Calculated properties

formula, space group, case, functional, remark, result, experimental value
Cs4NF, C2/m, "(010) surface, 4.5 Å film", WC, doubtful, calculated direct band gap 0.299 eV, -
B2 cobalt aluminide, -, "(110) facet, slab thickness = 10.0 Å", DFT (PBE), -, density of states N(E) averaged over approximately EF ± 0.2 eV 0.617 states/eV per atom, -
NbP (niobium phosphide), #187, "(11-20) facet, slab thickness = 9.9 Å", PBEsol+SOC, -, density of states N(E) averaged over approximately EF ± 0.2 eV 0.580 states/eV per atom, -
Y3C2Br, #164, "(11-20) facet, slab thickness = 5.4 Å", DFT (PBE), -, workfunction 2.85 eV, -
tetragonal SiS2, I-42d, "(110) surface, 9.5 Å film", r2SCAN meta-GGA, -, electron affinity (EA) 4.21 eV, -
Fe8CN, #225, -, DFT (PBE), -, density 7.220 g/cm³; average nearest-neighbour interatomic distance 2.050 angstrom; lattice parameter a 7.577 angstrom; average distance between N and its 6 nearest neighbours 1.892 angstrom; average distance between C and its 6 nearest neighbours 1.897 angstrom, -
ScYN2, #123, "(110) facet, slab thickness = 11.7 Å", DFT (PBE), -, electron affinity (EA) 3.14 eV, -
ordered NaTa0.5Nb0.5S3, #146, -, HSE06@PBE, -, calculated energy band gap 1.85 eV, -
ordered CsCd0.5Hg0.5F3, #225, -, PBE+D3, -, calculated energy band gap 1.68 eV, -
TiMnI6, #146, -, rev-vdW-DF2, -, magnetization M 0.62 μB per atom, -
BiSbSeTe2, Pm, "sheet, 1 layer", HSE06@PBE, doubtful, ionization energy 5.79 eV, -
m-hafnia, -, "(010) facet, slab thickness = 10.4 Å", HSE06@PBE, -, calculated energy band gap 3.32 eV, "bulk HfO2 (monoclinic, P21/c): band gap 5.8 eV"
PtNa2, #194, "(10-10) facet, slab thickness = 8.5 Å", DFT (PBEsol), -, average nearest-neighbour interatomic distance 2.755 angstrom; height difference between the highest and lowest nuclei in the film 9.704 angstrom; min. internuclear distance 2.691 angstrom, -
K3Cl2Br, #71, "(001) facet, slab thickness = 20.7 Å", SevenNet-l3i5 (machine-learned potential), -, γ_surf 0.26 J/m^2, -
ordered Pt2Ge0.5Si0.5, #12, "substitutional antimony impurity at the silicon site (Sb_Si), 1 in every 4 substituted", DFT (PBE), -, lattice parameter a 7.521 angstrom; length of lattice vector b 4.003 angstrom; c 7.522 angstrom; average bond length at the dopant site (8 nearest neighbors) 2.667 angstrom; lattice volume change on a per-atom basis 3.359 %, -
ordered WS1.2Se0.8, #8, "neutral sulfur vacancy (V_S) (site 5 of 6), 30-atom supercell, referenced to the pure elements", PET-OMat-S+D3(BJ) (machine-learned potential), -, defect formation energy 3.71 eV, -
TlInS2 (thallium indium disulfide), #23, -, PET-OMat-S (machine-learned potential), -, largest normal-mode wavenumber at the simulation cell's Brillouin-zone center 301.3 cm-1, -
SiSSe, #1, -, r2SCAN meta-GGA, -, calculated energy band gap 2.95 eV, -
HAlSe2, #62, "neutral selenium vacancy (V_Se) (3-fold site), 32-atom supercell, referenced to the pure elements", PBE+D3(BJ), doubtful: it includes the strain energy of another functional's geometry, defect formation energy 1.24 eV, -
NbN (niobium mononitride), #109, "neutral nitrogen vacancy (V_N), in the nitrogen-rich limit, using a cell of 36 atoms", DFT (PBE), -, defect formation energy 4.05 eV, -
NbTaN, #157, -, rSCAN, -, density of states N(E) averaged over approximately EF ± 0.4 eV 0.369 states/eV per atom, -
ordered Ge1.5Si1.5N4, #166, -, PBE+D3(BJ), -, CBM effective mass 0.32 mₑ, -
Cu2SrSb2, #129, "substitutional cadmium impurity at the antimony site (Cd_Sb) (5-fold site), 12.5% Cd doping", r2SCAN meta-GGA, -, lattice parameter a 4.631 angstrom; c 10.51 angstrom; average bond length at the dopant site (5 nearest neighbors) 2.746 angstrom; lattice volume change on a per-atom basis 0.309 %, -
V2TiH4, #88, -, r2SCAN meta-GGA, -, V/N 7.5 Å^3/atom, -